Al-for-Ge/Si substitution at the NiSi0.5Ge0.5(10-1)/Si0.5Ge0.5(111) heterointerface, impurity sheet density 1.88×10¹⁴ cm⁻² / r2SCAN (remark: a nearly equal site gives another shift; an idealized interface; this method failed its lab check) / substitutional impurity energy on the germanium site in the second atomic plane of NiSi0.5Ge0.5, referenced to the principal interface site: 0.00 eV / relative energy (substituting for Si in atomic layer 3 of NiSi0.5Ge0.5, vs. main interface site): 0.14 eV / ΔE (substituting for Ge in bulk NiSi0.5Ge0.5, relative to the main interface site): 0.09 eV
cubic Nb3Pt(100)/4H SiC(11-20) stack / r2SCAN+rVV10 (remark: this method failed a lab check: work of separation) / ideal work of separation: 3.78 J m⁻²
HfSe2/HfSeS vdW heterojunction / r2SCAN+rVV10 / binding energy per unit area: 13.64 meV Å⁻² / vertical distance between the layers: 3.383 angstrom / interfacial dipole step ΔV: 0.006 eV
Ag(001)/Mg-terminated cubic perovskite-structured KMgF3(001) / r2SCAN+rVV10 with HSE06 band edges / n-type SBH: 4.18 eV